Calculated properties

With LAK ΔSCF on r²SCAN geometries, we obtain for a Zn atom (neighbours O at 1.96, 1.96 and 2.08 Å; H at 1.67 Å; nearest metal Zn at 2.76 Å; 1.67 Å from the defect) at an O vacancy holding two H (charge +2; as one H on metal and a hydroxyl; the missing O was bonded to 1 In and 3 Zn; nearest metals Zn at 2.0 Å, Zn at 2.3 Å, Zn at 2.4 Å, In at 2.4 Å and Zn at 3.2 Å) in amorphous indium zinc oxide with an atomic In:Zn ratio of 1:3 (remark: not checked against measurements; a learned potential made the glass; without the cell's charged background, about 0.2 eV higher per unit of positive charge) a core-level Zn 2p binding-energy shift (relative to its element's mean in the defect-free film) of 0.47 eV. With r²SCAN+rVV10, we obtain for SiH2(NEt2)2 adsorbed on bare Ge(100), with buckled dimers (p(2×2)) (molecular adsorption, coverage 0.39 nm⁻²) a deformation energy of the surface of 0.29 eV, a deformation energy of the adsorbate of 0.50 eV, an interaction energy of the deformed adsorbate and surface of -2.33 eV and a nonlocal dispersion term of the adsorption energy of -0.68 eV. With DFT-PBEsol, we obtain for zinc oxide (ZnO) in P6_3mc, No. 186 (wurtzite, (10-10)[-12-10] shear, all other stress components relaxed) (remark: the same calculation in r2SCAN missed its lab check) an ideal shear strength (first peak of the true stress) of 6.91 GPa. With optB88-vdW//rev-vdW-DF2, we obtain for Si* on Rh(111) with 10.2 pre-adsorbed Si* per nm² (periodic surface cell of 1.57 square nanometres) (remark: the same calculation in rev-vdW-DF2 missed its lab check on clean surfaces; the surface itself rearranges; an adsorbed state may be short-lived; the clean surface's cell may differ in width) a change in adsorption energy from the clean surface (positive if weaker) of 0.87 eV. Calculations on the reaction Si-C + HCl → Si-Cl + H-C of one molecule with one Si-C bond in hydrogenated amorphous silicon carbonitride (a-SiCN:H, 39 at.% H, Si36N22C28H54 cell) (1.92 Å bond selected for a low-energy activated complex, first shell of 2 N and 2 C for the attacked Si, 1 H and 3 Si for the leaving C, Si–C–neighbor angles 93°, 102°, 146°) with r²SCAN on r²SCAN+rVV10 geometries (remark: not checked against measurements; the glass is a bond-switching model) yield an energy of the molecule beside the bond before it reacts (relative to the free gas and the empty glass) of -0.13 eV. With DFT-r2SCAN, we obtain for a Zn atom (bonded to 4 O; 1.79 Å from the defect) at an O vacancy (charge +2; the missing O was bonded to 1 In, 1 Ga and 2 Zn; nearest metals Zn at 1.8 Å, In at 2.3 Å, Zn at 2.5 Å, Zn at 3.0 Å and Ga at 3.1 Å) in a-InGaZnO (In:Ga:Zn = 1:1:2) (remark: not checked against measurements; a learned potential made the glass; includes a lasting rearrangement of the glass; without the cell's charged background, about 0.2 eV higher per unit of positive charge; with the core hole its sign may differ) an initial-state Zn 1s binding-energy shift (relative to its element's mean in the defect-free film) of 0.34 eV and an initial-state Zn 1s binding-energy shift (relative to the same atom without the defect) of 0.35 eV. With binary-encounter-Bethe (BEB) theory on Hartree-Fock orbitals with an ωB97M-V threshold, we obtain for gaseous GaCl2(OSiMe3) (name: dichloro(trimethylsiloxo)gallium) (remark: not checked against measurements) a total electron-impact ionization cross section at 100 eV of 20.6 Å², a total electron-impact ionization cross section at 200 eV of 16.5 Å², a total electron-impact ionization cross section at 500 eV of 9.85 Å² and a total electron-impact ionization cross section at 1000 eV of 6.04 Å². With DFT-r2SCAN, we obtain for PdYGe in Imm2, No. 44 (axes a < c < b) a lattice constant a of 4.379 Å, a lattice constant b of 21.072 Å and a lattice constant c of 7.588 Å.